DFT-r2SCAN predicts that tetragonal MgTi₃Pd₁₂ in #123 has a shortest Ti–Pd bond length of 2.66 Å, a minimum Pd–Pd interatomic distance of 2.74 Å and a shortest Mg–Pd bond length of 2.76 Å. DFT-r2SCAN gives tetragonal V₂MoGe in #131 a minimum V–V interatomic distance of 2.38 Å, a minimum Mo–Mo interatomic distance of 2.45 Å and a shortest V–Ge bond length of 2.66 Å. DFT-r2SCAN predicts that Mg3Pt12Bi in P4/mmm has a shortest Mg–Pt bond length of 2.76 Å, a minimum Pt–Pt interatomic distance of 2.76 Å and a shortest Pt–Bi bond length of 2.80 Å. DFT-r2SCAN predicts that cubic Sc₆Os₇Al₁₆ in #225 has a shortest Os–Al bond length of 2.52 Å and a shortest Sc–Al bond length of 2.92 Å. DFT-r2SCAN predicts that monoclinic K₃CuPd₂F₉ in #12 has a shortest Cu–F bond length of 1.92 Å, a shortest Pd–F bond length of 2.12 Å and a shortest K–F bond length of 2.80 Å. DFT-r2SCAN predicts that Sr2Au4ZnAl3 in P-4m2 has a shortest Au–Al bond length of 2.56 Å, a shortest Au–Zn bond length of 2.63 Å and a shortest Sr–Zn bond length of 3.43 Å. r2SCAN+U gives orthorhombic ZnNiSiO₄ in #63 a shortest Si–O bond length of 1.62 Å, a shortest Zn–O bond length of 1.90 Å and a shortest Ni–O bond length of 2.04 Å. DFT-r2SCAN predicts that Hf5ZnSn3 in P63/mcm has a shortest Hf–Zn bond length of 2.71 Å, a minimum Hf–Hf interatomic distance of 2.90 Å and a shortest Hf–Sn bond length of 2.94 Å.